DD-r2SCAN + one-dimensional multiphonon theory with HSE06 coupling predicts that Ta in an interstitial position in alpha-GaN (net spin 1 μB at charge +4 and 0 μB at charge +3, in a metastable form at charge +3) (remark: the same atoms are lower as another defect; an unsure charge correction; the repulsion is overstated; such values missed their lab check badly, and real capture can be far faster) has a σ$_p$ (direct multiphonon, 300 K, q = +3) of 1.8e-20 cm².
HISS + one-dimensional multiphonon theory with HSE06 coupling gives the complex formed by Si on the Hf site and Nb on the Hf site in m-HfO$_2$ (net spin 1 μB at charge -2 and 2 μB at charge -3) (remark: may be a broken-symmetry spin state; the pair isn't bound at some charges; such values missed their lab check badly, and real capture can be far faster) an electron trapping cross-section at 300 K, direct multiphonon mechanism, trap charge -2 before capture of 1.9e-19 cm².